- TaNb2Mo3 (Amm2), (010) surface plane, 8.0 Å film: WC workfunction 3.4 eV
- FePtCu (Imm2), (110) surface, 8.6 Å film: HISS (remark: doubtful) workfunction 4.9 eV
- NpAsS (P4/nmm), (100) surface plane, 5.7 Å film: SOGGA workfunction 3.9 eV
- Zr2VN2 (C2/m), (110) surface plane, 4.1 Å film: BEEF-vdW workfunction 3.2 eV
- Ta2WMo6 (C2/m), (100) surface plane, 12.2 Å film: r2SCAN meta-GGA workfunction 3.9 eV
- MgRuGa2 (P2_1/c), (010) surface plane, 7.4 Å film: BEEF-vdW workfunction 4.6 eV
- Sr2LaAg6 (P6/mmm), (10-10) surface plane, 14.2 Å film: HSE06 hybrid DFT workfunction 3.1 eV
- filled β-Mn-type Mo3Pt2N, (001) surface plane, 6.8 Å film: DFT (PBEsol) workfunction 4.7 eV
- Co3PtNi2 (I4_1/amd), (001) surface plane, 10.5 Å film: DFT (PBEsol) workfunction 4.8 eV
- VW4Si10 (Fmmm), (001) surface plane, 11.3 Å film: r2SCAN meta-GGA workfunction 4.3 eV
- Y3Pt2AuZn3, (10-10)-oriented film, about 13 Å thick, with La for the outermost Y: r2SCAN meta-GGA workfunction 2.7 eV
- Y3Ag8, (001)-oriented film, about 11 Å thick ({210} on the underlying cubic axes), with Li for the outermost Ag: DFT (PBEsol) workfunction 3.2 eV
- SrRuGe3 (I4mm), (100) surface, 11.1 Å film: DFT (PBEsol) workfunction 3.9 eV
- Sc2TeS (P6_3/mmc), (11-20) surface plane, 7.6 Å film: r2SCAN meta-GGA workfunction 3.4 eV
- Hf2CSe MAX phase, (11-20) surface plane, 8.5 Å film: r2SCAN meta-GGA workfunction 3.7 eV
- V5Pd7 (C2/m), (110) surface, 10.3 Å film: optB88-vdW workfunction 4.8 eV
- MnNi2Al3 (P4/mmm), (110) surface plane, 5.9 Å film: HSE06 hybrid DFT (remark: doubtful) workfunction 4.8 eV
- IrRhAl2 (Fm-3m), (110) surface plane, 4.2 Å film: DFT (PBEsol) (remark: doubtful) workfunction 5.0 eV
- InBiO2, (10-10) film, about 9 Å thick (on the ordered crystal's own axes), with As for the outermost Bi: r2SCAN meta-GGA workfunction 4.4 eV
- Co6PdNi (P3m1), (11-20) surface plane, 6.3 Å film: r2SCAN+rVV10 workfunction 4.6 eV
- Ti2Ta (P6/mmm), (10-11) surface plane, 11.3 Å film: r2SCAN meta-GGA (remark: doubtful: a label or description may not fit the structure that was computed) workfunction 4.5 eV
- Ti2Sn, (10-10) film, about 8 Å thick, with Pb for the outermost Sn: r2SCAN meta-GGA workfunction 4.2 eV
- Y3Pd2 (P4/mbm), (100) surface plane, 3.8 Å film: r2SCAN meta-GGA workfunction 3.1 eV
- Y2ZnSn (P2_1/m), (010) surface plane, 4.2 Å film: BEEF-vdW workfunction 3.3 eV